Computed values

Task: estimate the r²SCAN result for the (111) surface of Pd2MnSn [Fm-3m] (ending in half a plane of Mn over Pd).
Answer: electron work function 3.84 eV

Task: estimate the r²SCAN result for a (001)-oriented Zr5TaN6 surface [C2/m, No. 12] (3 N termination above Zr2Ta).
Answer: electron work function 5.51 eV

Task: estimate the r²SCAN result for the (112) surface of LaNi2AsN [Cmcm] (ending in Ni over As).
Answer: electron work function 3.55 eV

Q: What does r²SCAN give for the (001) surface of YPt2Si2 [P4/nmm] (ending in Pt over 2 Si)?
A: The electron work function is 4.88 eV.

Task: estimate the r²SCAN result for a (10-10)-oriented BaPt5 surface [P6/mmm, No. 191] (half a layer of BaPt termination above Pt).
Answer: electron work function 3.00 eV

Q: What does r²SCAN give for a (010)-oriented Zr3Fe2Si3 surface [Cmcm, No. 63] (2 Zr termination above 2 Si)?
A: The electron work function is 3.50 eV.

Q: What does r²SCAN give for a (110)-oriented Co5Al3 surface [Cmmm, No. 65] (CoAl termination above CoAl and 2 Co)?
A: The electron work function is 4.36 eV.

Q: What does r²SCAN give for a (201)-oriented Sc2Pt3Si2 surface [Pbam, No. 55] (Si termination above Sc)?
A: The electron work function is 4.38 eV.

Task: estimate the r²SCAN result for a (110)-oriented Sc2AuGa2 surface [P4/mbm, No. 127] (half a layer of Sc termination above 2 Au).
Answer: electron work function 3.39 eV

Task: estimate the r²SCAN result for a (100)-oriented Co21Ga2B6 surface [Fm-3m, No. 225] (4 Co termination above 4 Co and Co5B4).
Answer: electron work function 4.50 eV

Q: What does r²SCAN give for a (100)-oriented TiTaN2 surface [P4/mmm, No. 123] (half a layer of TaN termination above TiN)?
A: The electron work function is 3.00 eV.

Q: What does r²SCAN give for the (0001) surface of η-Ti3N2 [R-3m] (ending in Ti over N)?
A: The electron work function is 4.80 eV.

Task: estimate the r²SCAN result for a (111)-oriented Zr2TiAl surface [Fm-3m, No. 225] (Zr termination above Al).
Answer: electron work function 2.98 eV

Task: estimate the r²SCAN result for a (100)-oriented VW2Mo5 surface [I4/mmm, No. 139] (4 Mo termination above VW2Mo).
Answer: electron work function 3.97 eV

Q: What does r²SCAN give for the (001) surface plane of Cu2GeSe3 (copper germanium selenide) [Cc, No. 9] (3 Se termination above Ge)?
A: The electron work function is 5.91 eV.

Q: What does r²SCAN give for a (010)-oriented NbPtB surface [Cmcm, No. 63] (Pt termination above Nb)?
A: The electron work function is 5.21 eV.